Simulation summary

crystal  symmetry  system  theory  result
KIrTe<sub>2</sub>  P-3m1, No. 164  -  mBJ  harmonic mean of the directional hole effective masses 1.384 m_e
InGa4P2N2Sb  Cm  at 5 GPa  PET-OMAD-S (machine-learned potential)  volume per atom 17.4 Å3/atom
TaCo  Pnma  -  HISS  volume per atom 13.9 Å3/atom
Sr<sub>3</sub>Zn<sub>4</sub>Si<sub>2</sub>  C2/m, No. 12  (001) plane strained biaxially by +2.25%, remaining dimensions unchanged  r²SCAN  electronic DOS in a window of about ±0.2 eV centered on the Fermi energy 0.429 states/eV per atom; strain energy 8.291 meV per atom; mean biaxial stress (tension positive) 2.541 GPa
NiAg<sub>6</sub>  I4/mmm, No. 139  -  HSE  volume per atom 16.6 Å3/atom
NaAs3O4I2  Amm2  at 4 GPa  PBEsol+D3(BJ)  calculated smallest direct gap 1.256 eV
Y₄LuP₅  #87  -  PET-OMat-S (machine-learned potential)  volume per atom 22.5 Å3/atom
ZnMn2CrO6  R3  +1.5% biaxial strain in the (0001) plane  SOGGA11  net spin moment 0.40 μ_B/atom
C<sub>3</sub>Si<sub>7</sub>  Cm, No. 8  -  PET-OMat-S (machine-learned potential)  incompressibility 134 GPa
Ba4Al6O12Te  I-43m  on the lattice of Sr4Al6O12Te  GGA-PBEsol  average electron effective mass 0.37 m_e
RbCuAg<sub>2</sub>Se<sub>2</sub>  C2/m, No. 12  -  evGW0@r2SCAN  calculated smallest direct gap 2.987 eV
BaPbZr<sub>2</sub>O<sub>6</sub>  Amm2, No. 38  -  WC  E<sub>f</sub> -3.07 eV atom⁻¹